ordered EuRh$_2$As$_{0.5}$P$_{1.5}$ [Amm2] by HSE06 (remark: doubtful: the cell isn't fully relaxed) -> average volume per atom 16 A^3/atom
Ga$_2$Sb [P6$_3$/mmc] by TM -> average volume per atom 21 A^3/atom
Ba$_2$AgSi [R3m] by PBEsol -> average volume per atom 39 A^3/atom
K$_2$MgGeO$_4$ [I$\bar{4}$] by BLYP+U -> average volume per atom 17 A^3/atom
Au$_2$Cu$_2$SnBi [I4mm] by r2SCAN+rVV10 -> average volume per atom 19 A^3/atom
InSn [P2$_1$/m] by PET-OMat-S (machine-learned potential) (remark: doubtful: it relaxed to a cell whose proportions differ from the given one's by over 8%) -> average volume per atom 28 A^3/atom
Sc2CuAuC [P4/mmm], at 4 GPa by HSE06 -> average volume per atom 15 A^3/atom
Pt2Au [P-3m1] by HSE06 -> average volume per atom 16 A^3/atom